Computed values

[r²SCAN] monoclinic Au₂ZnSnSe₃S in Cm: energy of formation = -0.30 eV/atom
[PBEsol] rhombohedral MgHg₂ZnSe₄ in R3m, +1.6% uniaxial deformation along [0001]: volume = 26.6 Å³/atom